[SevenNet-0+D3(BJ) (machine-learned potential)] Ba2CdZnO2S2 (P3m1, No. 156) (remark: without LO-TO splitting): top zone-centre optical mode = 533 1/cm
[DFT-HSE06] Pb4SnS5 (I4/m), (110) surface, 13.1 Å film: calculated smallest direct gap = 1.763 eV
[DFT-PBEsol] zinc rhenium fluoride ZnReF6 (R-3, No. 148), point defect O_F, 4.17% O: net spin magnetic moment per cell = 9 μB, largest local magnetic moment (spin contribution) = 1.706 μB
[DFT-r2SCAN] Ca4Zn2Al intermetallic (R-3m, No. 166): ΔHf = -0.2 eV atom⁻¹
[HISS] radium strontium cadmium antimonide RaSrCdSb2 (Cmc2_1, No. 36), (010)-oriented surface, 9.4 Å film: E_vac − E_VBM = 2.7 eV
[r²SCAN+SOC] Heusler TiPd2Al (Fm-3m), (110) surface, 6.6 Å film (remark: doubtful: it includes the strain energy of another functional's geometry): E_surf = 1.6 J m⁻²
[DFT-r2SCAN] zirconium disulfide, point defect Se_S in a sheet, 3.12% Se: electron affinity = 5.2 eV
[DFT-r2SCAN] PtPd2Cu9 intermetallic (P4/mmm, No. 123), point defect V_Pt^{0}, 48-atom cell: D(E) averaged from about 0.4 eV below to about 0.4 eV above EF = 0.355 states/eV per atom
[DFT-r2SCAN] strontium lithium palladium antimonide Sr2LiPd4Sb3 (P-4m2, No. 115): cell volume per atom = 22 A^3/atom
[DFT-r2SCAN] Mg8YZn4 intermetallic (C2/m, No. 12), point defect V_Mg^{0} (site 2 of 4), 52-atom cell, from the pure elements (remark: doubtful): E_f = 1.2 eV
[DFT-r2SCAN] YAu2Ga2 intermetallic (I4/mmm, No. 139): D(E) averaged from about 0.4 eV below to about 0.4 eV above EF = 0.428 states/eV per atom
[DFT-r2SCAN] ZrNi12 intermetallic (C2/m, No. 12), point defect Au_Ni (12-fold site), 1 in 24: ΔE_sub = 0.5 eV
[DFT-r2SCAN] magnesium mercury zinc selenide Mg2HgZn2Se5 (I-4m2, No. 119): unit-cell parameter a = 4.142 angstrom, c-axis lattice parameter = 29.62 angstrom
[DFT-HSE06] barium bismuth niobium oxide Ba2BiNbO6 (C2/m, No. 12), point defect Sn_Bi, 1 in 4 (remark: doubtful: it includes the strain energy of another functional's geometry): ΔE_sub = 0.2 eV
[DFT-PBEsol] Co2Cu2Al intermetallic (I4/mmm, No. 139), (001)-oriented surface, 14.2 Å film: D(E) averaged from about 0.2 eV below to about 0.2 eV above EF = 1.118 states/eV per atom, spin polarization around the Fermi energy = -67.25 %, largest local magnetic moment (spin contribution) = 0.790 μB, magnetocrystalline anisotropy K per atom (K > 0 for an easy axis) = -0.124 meV per atom, MCA energy per film area (positive: easy axis, negative: easy plane) = -2.527 mJ/m², atomic orbital magnetic moment (most magnetic element) = 0.027 μB
[DFT-r2SCAN] TiMnSb (Pnma), (001) surface, 11.7 Å film (remark: doubtful): mean nearest-neighbour (NN) spacing = 2.703 angstrom, film thickness t from the outermost nuclear positions = 11.00 angstrom, min. internuclear distance = 2.611 angstrom